Computed values

| compound | space group | case | functional | remark | axial hyperfine parameter b of ⁹¹Zr (defined by A∥ = a + 2b) [MHz] |
|---|---|---|---|---|---|
| ordered Hf₀.₅Zr₀.₅O₂ | Pc, #7 | Mn_Hf, polar orthorhombic phase, Hf and Zr in alternate (001) planes, charge +1, spin 2, about C1 symmetry, nucleus: Zr with 7 O at 2.02 to 2.33 Å, 3.28 Å from the atom with the most spin | PBEsol on HSE06 geometries | hardly checked against measurements for such a metal; a state with opposed spins is lower; the ground state is unsure; the isotropic part lacks core polarization | -0.50 |
| baddeleyite (zirconium dioxide) | - | (Ta_Zr–Oᵢ) defect complex, charge 0, spin 1/2, about C1 symmetry, nucleus: Zr with 8 O at 2.08 to 2.36 Å, 2.11 Å from the atom with the most spin | DFT-HSE06 | this charge is never the stable one; the isotropic part lacks core polarization | 0.39 |